DFT results

[PBE0-D3(BJ)//ωB97X-D3(BJ)] dissociative ionization of gaseous AsH2(SH) to AsH2⁺ + SH + 2e⁻ by electron impact (remark: not checked against measurements): thermochemical threshold E_th(0 K) = 12.07 eV
[rev-vdW-DF2//r²SCAN+rVV10] amorphous HfO2 with 6.7 OH per nm², bis(cyclopentadienyl)dimethylhafnium adsorbed on a full inhibitor layer of bis(dimethylamino)dimethylsilane (bound by SiMe2(NMe2)2 + H* → SiC4H12N* + C2H7N; 1.7 per nm²), less one molecule per cell,, 1.19 nm² cell (remark: not checked against measurements; one patch of a glass that a learned potential made): adsorption energy of the intact molecule, negative when bound = -1.00 eV
[rev-vdW-DF2] CH3C(CH2)C(CH3)CHO adsorbed on Ru(10-15): shortest interfacial C–Ru bond, adsorbate C to surface Ru = 2.16 Å, shortest interfacial O–Ru bond, adsorbate O to surface Ru = 1.99 Å, r_max(C–C), adsorbate-internal bonds = 1.52 Å, d(C–O) in the adsorbate = 1.34 Å
[r²SCAN + T-matrix and Boltzmann transport] wurtzite aluminium nitride, point defect O_N, charge state +1, free-carrier scattering neglected, directionally averaged (remark: this method missed its lab check on dopants that give free carriers; the defect's scattering is probably a little low): 300 K lattice thermal conductivity at a defect density of 1E17 cm-3 = 344 W m⁻¹ K⁻¹, lattice thermal conductivity at room temperature for a defect concentration of 1 × 10¹⁸ cm⁻³ = 344 W m⁻¹ K⁻¹, lattice thermal conductivity at room temperature for a defect concentration of 1 × 10¹⁹ cm⁻³ = 338 W m⁻¹ K⁻¹, phonon thermal conductivity at room temperature and a defect density of 1 × 10²⁰ cm⁻³ = 298 W m⁻¹ K⁻¹, lattice thermal conductivity at room temperature for a defect concentration of 1 × 10²¹ cm⁻³ = 186 W m⁻¹ K⁻¹
[ωB97M-V//ωB97X-D3(BJ)] unimolecular decomposition of SnCl(NH2)3(g) to Sn(NH2)3(g) and Cl(g) (remark: not checked against measurements): dissociation energy at 0 K = 3.95 eV
[transition-state theory on rev-vdW-DF2//r²SCAN+rVV10] β-Si3N4(0001) with surface group densities of 6.0 nm⁻² (OH) and 6.0 nm⁻² (NH), reaction C4H12NOSi* + H* → C4H13NOSi at a full inhibitor layer of bis(dimethylamino)dimethylsilane (bound by SiMe2(NMe2)2 + H* → SiC4H12N* + C2H7N; 2.0 per nm²), supercell area of 1.50 nm² (remark: r2SCAN+rVV10 missed its lab check on layers' densities and losses; the adsorbed product is no minimum; the product isn't quite the equation's; the products lie above the transition state; the slab has a lower form): log10 of the net rate per site in s⁻¹ at 150 °C, ignoring competing reactions = -27.6, log10 of the net rate per site in s⁻¹ at 250 °C, ignoring competing reactions = -18.5, log10 of the net rate per site in s⁻¹ at 350 °C, ignoring competing reactions = -12.3, log10 of the net rate per site in s⁻¹ at 450 °C, ignoring competing reactions = -7.9
[HSE06 ΔSCF on r²SCAN+rVV10 geometries] amorphous InGaZnO4 with 6.9 OH per nm², Ga atom (in CH3Ga; bonded to C, and to 3 O of the surface) of the adsorbed product of the step O-H* + O-GaMe2* → (O)2GaMe* + CH4 (earlier: GaMe3 binds at O-H and loses Me as CH4), coverage 0.86 per nm² (remark: its lab check passed, but had no case like this; one small patch, and a learned potential made the glass; the surface is metastable, as it has a lower form; the product may have lower forms): binding energy offset of the gallium 2p3/2 photoemission peak from the substrate's own peak = 0.32 eV
[DD-RSH-CAM] CuAu-I AlAs2Ga, point defect Cr_Ga, ordered alloy (remark: this charge state isn't settled): shortest Cr–As bond length, q = +1 = 2.47 Å, Cr displacement from the ideal lattice site, charge state +1 = 0.08 Å, shortest Cr–As bond length, q = 0 = 2.49 Å, Cr displacement from the ideal lattice site, charge state 0 = 0.04 Å, shortest Cr–As bond length, q = -1 = 2.51 Å, Cr displacement from the ideal lattice site, charge state -1 = 0.02 Å
[HISS] regular Si-O bond near the boundary between an amorphous SiO2 layer and its amorphous InGaZnO4 underlayer (model 2), 0.8 Å into the amorphous SiO2 from interface 2, total charge 0, reaction: Si-O + H2O → Si-OH + H-O (remark: one path at one site in one model; an end point may not be fully relaxed; not checked against measurements): energy change from the isolated neutral site and gaseous H2O to the initial state = -0.09 eV
[DFT (r2SCAN)] InGaZnO4:Sn (R3m, 25% substitution on the In site, [Sn] = 3.1×10²¹ cm⁻³), layered Ga/Zn ordering, periodically repeated neutral impurities, r2SCAN lattice of the pure host crystal, spin-orbit coupling not included (remark: not checked against measurements): shift of the valence band maximum on doping, referenced to the host atomic cores = 0.018 eV, remaining spectral weight at the top of the valence band = 99 %, Sn contribution to the valence band maximum = 0.0 %, ΔE_C on doping (host-core aligned) = -0.281 eV, Bloch character retained by the conduction band edge = 96 %, atom-projected weight of Sn at the conduction band edge E_C = 8.5 %
[B2GP-PLYP-D3(BJ)//ωB97X-D3(BJ)] gas-phase dissociative ionization e⁻ + GeMe2(NH2)2 → GeMe(NH2)2 + CH3⁺ + 2 e⁻ (remark: not checked against measurements): thermochemical threshold E_th(0 K) = 13.06 eV
[ωB97X-D3(BJ)] gaseous MnI(CO)2, name: dicarbonyliodomanganese: ZPE correction = 0.408 eV, min. harmonic vib. freq. = 41 cm-1, ω_max (harmonic) = 2201 cm-1
[harmonic transition-state theory on rev-vdW-DF2] surface reaction ScI3(ads) + AlH2(ads) → AlH2I(ads) + ScI2(ads) on Al/Sc-terminated Al3Sc(111) (remark: this method missed its lab check on barriers): log10 k_fwd (s⁻¹ per site, unit coverages) at 200 °C = -1.8, log10 k_fwd (s⁻¹ per site, unit coverages) at 300 °C = 0.7, log10 k_fwd (s⁻¹ per site, unit coverages) at 400 °C = 2.4, log10 of the reverse reaction rate per site in s⁻¹ at unit coverages and 300 °C = 10.0
[scalar-relativistic r²SCAN] free pair of neutral boron and selenium atoms, screened-to-unscreened ratio of the internuclear potential, for the lowest state found (remark: not checked against measurements): screening function Φ(R = 0.8 Å) = 0.0266, screening function Φ(R = 0.9 Å) = 0.0188, screening function Φ(R = 1 Å) = 0.0125, screening function Φ(R = 1.1 Å) = 0.00758, screening function Φ(R = 1.2 Å) = 0.00377, screening function Φ(R = 1.3 Å) = 0.000971
[hybrid DFT (HSE06)] α-quartz silicon(IV) oxide (P3221), P_Si-V_O pair, net magnetization 0 μB (q = +1), 1 μB (q = 0), metastable geometry for q = 0: offset ΔQ of the potential energy curve minima for charge states +1 and 0 = 5.69 amu^½ Å, max. atomic displacement, +1/0 = 0.59 Å
[DFT (r2SCAN)] cubic diamond (carbon), point defect F_i (remark: the spin is unsure; a lower state may be missing): unpaired electron number in the q = +1 state = 0.0, unpaired electron number in the q = 0 state = 1, unpaired electron number in the q = -1 state = 0.0, F local moment for q = 0 (PAW sphere) = 0.04 μB
[harmonic transition-state theory on RPBE//rev-vdW-DF2] dissociation of adsorbed Al(CH3CH(CH2)CH3)F2 into adsorbed AlF2 and adsorbed CH3CH(CH2)CH3 on Al/Ir-terminated IrAl(110) (remark: an earlier saddle may be higher; no saddle was found on the path): log10 of the rate constant of the forward reaction in s⁻¹ at 200 °C = 7.7, log10 of the rate constant of the forward reaction in s⁻¹ at 300 °C = 8.8, log10 of the rate constant of the forward reaction in s⁻¹ at 400 °C = 9.5, log10 of the reverse reaction rate per site in s⁻¹ at unit coverages and 300 °C = 7.6, base-10 logarithm of the reactive sticking coefficient at 300 °C = -0.2
[transition-state theory on optB88-vdW//r²SCAN+rVV10] bare Mo(110) slab, reaction SiH3(NiPr2) → SiH2(NiPr2)* + H* (SiH3(NiPr2) = (diisopropylamino)silane) at a full inhibitor layer of aniline (bound by aniline → C6H6N* + ½ H2; 2.6 per nm²), 10 Pa gas pressure, 1.54 nm² cell (remark: not checked against measurements; a product has no bond to the surface, and might desorb; other bonds change too; with estimated vibrations): log10 of the net rate per site in s⁻¹ at 150 °C, ignoring competing reactions = -11.0, log10 of the net rate per site in s⁻¹ at 250 °C, ignoring competing reactions = -9.2, log10 of the net rate per site in s⁻¹ at 350 °C, ignoring competing reactions = -8.0
[r²SCAN+rVV10//rev-vdW-DF2] CH3I* → CH3* + I* on the Si-terminated tetragonal WSi2(112) surface (remark: not checked against measurements): reaction energy with each species adsorbed separately = -2.40 eV
[B3LYP-D4/C-PCM] the first intermediate in the aqueous cleavage of the Si-N bond of Si(NHSiH3)2(OH)-NHSiH3 (a cluster model of silicon nitride) by water (helped by H2PO4⁻), 3 further explicit waters, etchant at 1 mol/L, associative path; at this point: adduct: length of the Si–N bond to the leaving group = 2.056 Å
[PBE0-D3(BJ)//ωB97X-D3(BJ)] the gas-phase dissociation Mg(NEt2)(OH) → Mg(NEt2) + OH (remark: not checked against measurements): dissociation energy at 0 K = 4.48 eV
[hybrid DFT (HSE06)] SiO2/Si(111) interface, Si dangling bond (backed by three Si, a centre of the Pb family) near the interface, d_int = 0.9 Å (in Si, from interface #2) (remark: one site in one model; this method failed its lab check): energy level above the valence band of silicon for a vertical change of charge state from +1 to 0 = 0.36 eV, relaxation energy after the vertical transition from charge +1 to 0 = 0.26 eV, total mass-weighted displacement, +1/0 = 2.4 amu^½ Å
[ωB97X-D3(BJ)] transition state of the gas-phase reaction Hf(CH3O)3Cp + Si(NH2)4 → Hf(CH3O)3(NH2) + Si(NH2)3(cyclo[CHCHCHCHCH]), singlet path, step 2 of 2; second reactant: a molecular model of an amino group; surface modeled: silicon nitride (remark: another of the model's groups binds in the highest saddle, which may lie too low): distance between the Si and C atoms that become bonded in the reaction = 1.90 Å, bond order (Mayer) of the Si–C bond formed on going from reactants to products = 0.93
[PBEsol on r²SCAN geometries] AlAs (aluminium arsenide) (F-43m), intrinsic SF on (111), p = 10×10²⁰ cm⁻³ (remark: not checked against measurements): fault energy per unit area = 14.6 mJ/m²
[scalar-relativistic PBE0] an isolated pair of neutral Kr and Ir atoms, lowest electronic state found, classical scattering by the repulsive part of the potential, by centre-of-mass energy (remark: not checked against measurements): momentum-transfer cross section at 100 eV = 4.95 Å², momentum-transfer cross section at 300 eV = 3.25 Å², momentum-transfer cross section at 1000 eV = 1.85 Å², momentum-transfer cross section at 3000 eV = 1.02 Å²
[TASK] α-titanium (P63/mmc) (remark: not checked against measurements; the lattice has imaginary phonons at 295 K in one or more functionals): (ρ₀λ)_a, constant mean free path = 12.9 ×10⁻¹⁶ Ω m², ρ₀λ product along c (constant mean free path approximation) = 11.2 ×10⁻¹⁶ Ω m², direction-averaged ρ₀λ product (constant mean free path approximation) = 12.3 ×10⁻¹⁶ Ω m²
[CCSD(T)//ωB97X-D3(BJ)] gas-phase ion-pair formation e⁻ + Hdmap → (CH3)2NCH2C(CH3)OH⁺ (rearranged) + H⁻ + e⁻, parent molecule: 1-dimethylamino-2-propanol (remark: not checked against measurements): thermochemical threshold E_th(0 K) = 8.05 eV
[RPBE//rev-vdW-DF2] F adlayer on the mixed Co/Si-terminated CoSi2(110) surface, A = 1.21 nm² (remark: not checked against measurements; the surface itself rearranges; lies above a mixture of thinner and denser layers in rev-vdW-DF2): integral formation energy per adsorbate at 7.4 nm⁻², referred to gaseous F2 = -3.47 eV
[ωB97X-D3(BJ)] gas-phase abstraction pathway from RhCl3 + SiCl3 to RhCl2 + SiCl4: net atomic charge of Rh in the first product by Hirshfeld partitioning = 0.49 e, Si-Cl bond length in the second product (bond formed by the reaction) = 2.02 Å, second-product Mayer bond order for the newly created Si–Cl bond = 1.25, q_Hirshfeld(Si) in product 2 = 0.34 e
[r²SCAN+rVV10] w-Al0.75Sc0.25N:La with La at 16.7% of cation sites, (0001) thin film, in-plane biaxial strain 0%, one Al28Sc12La8N48 quasirandom supercell, homogeneous ferroelectric switching along the path through the planar h-BN-like configuration: average relative displacement of anions and cations on polarization reversal = 1.115 Å, average effective charge carried by an anion during switching = -2.97 e
[optB88-vdW//rev-vdW-DF2] the reaction CNH* → NH* + C* on Hf/N-terminated HfN(100) (remark: not checked against measurements; the program warned about an electronic state): reaction energy with each species adsorbed separately = 0.58 eV
[ωB97M-V//ωB97X-D3(BJ)] gas-phase Si2H6 activation by Co(CO)2(NO) through oxidative addition to yield Co(SiH3)2(CO)2(NO) (remark: this method missed its lab check on transition metals' reaction enthalpies; spin-contaminated; the path may end in a higher isomer of the product): Δ_rH(298 K) = -66.6 kJ mol⁻¹, molar Gibbs energy change on reaction at 100 °C and a pressure of 1 bar = 1.4 kJ mol⁻¹, molar Gibbs energy change on reaction at 200 °C and a pressure of 1 bar = 20.8 kJ mol⁻¹, molar Gibbs energy change on reaction at 300 °C and a pressure of 1 bar = 40.4 kJ mol⁻¹, molar Gibbs energy change on reaction at 400 °C and a pressure of 1 bar = 59.9 kJ mol⁻¹